Calculated properties

Ga3BP4 (P-43m) by DFT-PBEsol => E_f -0.29 eV atom⁻¹
stishovite (silicon(IV) oxide), (001) facet, film thickness 4.0 Å by DFT-PBEsol => surface energy γ 3.20 J m-2 [experiment: SiO2 (phase not stated): mean surface energy 0.307 J/m² (silica)]
hexagonal vanadium(III) nitride (VN) (P63mc, hexagonal), (11-20) facet, film thickness 7.4 Å by PET-OMat-S (machine-learned potential) => surface energy γ 1.27 J m-2
rhombohedral CoCu3Al2 (R-3m, rhombohedral) by DFT-PBEsol => atomic volume 14.3 Å^3/atom
monoclinic SnPtS4 (C2/m, monoclinic) by DFT (LDA) (remark: doubtful: it includes the strain energy of another functional's geometry) => E_f -0.55 eV atom⁻¹
orthorhombic Hf3ZrO8 (Amm2, orthorhombic), substitutional Nb on the Hf site (NbHf) (site 1 of 2), 1 out of 6 by DFT-PBEsol (remark: doubtful: two programs disagree under PBEsol) => largest atomic spin magnetic moment 0.725 Bohr magnetons
orthorhombic MoReS2Te2(110) surface (Imm2, orthorhombic), film thickness 10.0 Å by RPBE => CBM depth below vacuum 4.25 eV
PdTaNbS6 (Cm), neutral S interstitial, 27-atom cell by PBE+D3(BJ) => largest displacement of a host atom 0.201 angstrom
cubic CsPbCl3 (Pm-3m) by PET-OMAD-S (machine-learned potential) => E_f -1.54 eV atom⁻¹
silicon monophosphide (SiP), neutral P vacancy (VP) (site 2 of 3) in a sheet, simulation box of 36 atoms by PBE+D3(BJ) (remark: doubtful) => work function Φ 5.48 eV
monoclinic GaAl2(001) surface (C2/c, monoclinic), film thickness 11.5 Å by DFT (LDA) (remark: doubtful) => density of electronic states g(E) within roughly 0.2 eV on either side of the Fermi level 0.549 states/eV per atom
monoclinic PtGa (C2, monoclinic) by DFT-PBEsol => atomic volume 16.8 Å^3/atom
monoclinic ZrO2 (P21/c), (010) surface, 10.4 Å film by DFT-PBE (remark: doubtful: it includes the strain energy of another functional's geometry) => surface energy γ 2.28 J m-2 [experiment: ZrO2 (monoclinic, P21/c): mean surface energy 3.4 J/m² (surface enthalpy, anhydrous surface, averaged over facets, calorimetry on nanoparticles)]
FeCo2, slab model of the (001) surface, ~8 Å slab cut parallel to {0001} of the hexagonal parent structure, with Ru occupying the outermost Fe sites by DFT-PBEsol => density of electronic states g(E) within roughly 0.2 eV on either side of the Fermi level 1.136 states/eV per atom, spin polarisation near the Fermi level 0.36 %, largest atomic spin magnetic moment 2.215 Bohr magnetons
marcasite-type copper diselenide(100) surface, film thickness 5.1 Å by DFT-PBE => surface energy γ 0.35 J m-2
alpha-gallium mononitride(10-10) surface, film thickness 5.5 Å by DFT-PBE => VBM depth below vacuum 5.73 eV [experiment: GaN (P63mc): ionisation energy 7.5 eV (p-type; sum of electron affinity and band gap)]
rhombohedral digallium trisulfide (Ga2S3) (R-3c, rhombohedral), (11-20) facet, film thickness 9.3 Å by DFT-PBE => average nearest-neighbor distance ⟨d_NN⟩ 2.310 angstrom, film thickness (nucleus to nucleus) 9.161 angstrom, closest atom–atom distance 2.247 angstrom
rhombohedral Cd2PI (R3m, rhombohedral) by DFT-PBEsol (remark: doubtful: the gap is so narrow that the bands may be crossed or inverted) => calculated smallest direct gap 0.025 eV
monoclinic GeSiO4(001) surface (P2/c, monoclinic), film thickness 4.7 Å by DFT-r2SCAN => calculated smallest direct gap 4.273 eV
triclinic Li4SeSO8 (P-1, triclinic) by DFT-PBEsol => atomic volume 12.4 Å^3/atom
monoclinic copper diphosphide (CuP2) (P21/c, monoclinic), (001) facet, film thickness 13.9 Å by DFT-PBE => CBM depth below vacuum 5.12 eV
WMoS3Te (P3m1), neutral W-on-Mo antisite (site 2 of 2), 48-atom cell by PBE+D3(BJ) => average outward relaxation of the first-neighbor shell around the defect -0.001 angstrom, largest displacement of a host atom 0.006 angstrom
tetragonal ZrLi(100) surface (P4/nmm, tetragonal), film thickness 7.5 Å by DFT-PBE => density of electronic states g(E) within roughly 0.2 eV on either side of the Fermi level 0.938 states/eV per atom
orthorhombic W5Mo (Cmmm, orthorhombic) by DFT-PBEsol => density of electronic states g(E) within roughly 0.4 eV on either side of the Fermi level 0.496 states/eV per atom